DFT results

NbW2Mo (Fm-3m)
functional: r2SCAN
real part of the relative permittivity at 633 nm: -3.6
imaginary permittivity ε″ at 633 nm: 25

Ca2Au7Zn (P-4m2)
functional: r2SCAN
real part of the relative permittivity at 633 nm: -8.1
imaginary permittivity ε″ at 633 nm: 11

W5RhIr6 (Immm)
functional: r2SCAN
real part of the relative permittivity at 633 nm: 2.2
imaginary permittivity ε″ at 633 nm: 37

Y2Pd4AlSn3 (P-4m2)
functional: r2SCAN
real part of the relative permittivity at 633 nm: -4.5
imaginary permittivity ε″ at 633 nm: 10

Pd4CuAl5 (P4/mmm)
functional: r2SCAN
real part of the relative permittivity at 633 nm: -6.9
imaginary permittivity ε″ at 633 nm: 5.7

Zr2B (R3m)
functional: r2SCAN
real part of the relative permittivity at 633 nm: -4.3
imaginary permittivity ε″ at 633 nm: 21

CaNi₂AsP (I4mm)
functional: r2SCAN
real part of the relative permittivity at 633 nm: 3.4
imaginary permittivity ε″ at 633 nm: 10

MgNiGe (I4/mmm)
functional: r2SCAN
real part of the relative permittivity at 633 nm: -1.8
imaginary permittivity ε″ at 633 nm: 13

LiY₂Te₃ (Immm)
functional: r2SCAN+rVV10
real part of the relative permittivity at 633 nm: 5.8
imaginary permittivity ε″ at 633 nm: 1.1

Nb4Co4Si7 (I4/mmm)
functional: r2SCAN
real part of the relative permittivity at 633 nm: 4.0
imaginary permittivity ε″ at 633 nm: 19

Zr₃NbRu₂ (P4/mmm)
functional: r2SCAN
real part of the relative permittivity at 633 nm: -2.3
imaginary permittivity ε″ at 633 nm: 26

Ba₂Pd₃Sn₄Ge (P-4m2)
functional: r2SCAN
real part of the relative permittivity at 633 nm: -7.8
imaginary permittivity ε″ at 633 nm: 12

Hf₄NbAl₃ (P4/mmm)
functional: r2SCAN
real part of the relative permittivity at 633 nm: 5.7
imaginary permittivity ε″ at 633 nm: 34

SrRhBi2 (Cmcm)
functional: r2SCAN+rVV10
real part of the relative permittivity at 633 nm: -2.6
imaginary permittivity ε″ at 633 nm: 13

Sc₆RuIn₂ (P-62m)
functional: r2SCAN
real part of the relative permittivity at 633 nm: -0.17
imaginary permittivity ε″ at 633 nm: 12

Hf₃Ta₂Ge₃ (P6₃/mcm)
functional: r2SCAN
real part of the relative permittivity at 633 nm: 7.5
imaginary permittivity ε″ at 633 nm: 25

Sc₄Cu₃Ga (R-3m)
functional: r2SCAN
real part of the relative permittivity at 633 nm: 0.66
imaginary permittivity ε″ at 633 nm: 11

TiVCo₂ (P4/mmm)
functional: r2SCAN
real part of the relative permittivity at 633 nm: 19
imaginary permittivity ε″ at 633 nm: 21

YScMg (Cmcm)
functional: r2SCAN
real part of the relative permittivity at 633 nm: -2.4
imaginary permittivity ε″ at 633 nm: 21

La₈PdGa₂ (C2/m)
functional: r2SCAN
real part of the relative permittivity at 633 nm: -8.1
imaginary permittivity ε″ at 633 nm: 25

TiCo2Al3 (P4/mmm)
functional: r2SCAN
real part of the relative permittivity at 633 nm: 0.19
imaginary permittivity ε″ at 633 nm: 16

LaY₃Al₈ (P3m1)
functional: r2SCAN
real part of the relative permittivity at 633 nm: 2.3
imaginary permittivity ε″ at 633 nm: 28

YIr₂Ga₃ (Cmcm)
functional: r2SCAN
real part of the relative permittivity at 633 nm: -3.0
imaginary permittivity ε″ at 633 nm: 18

MgVRuRh (F-43m)
functional: r2SCAN
real part of the relative permittivity at 633 nm: 1.2
imaginary permittivity ε″ at 633 nm: 47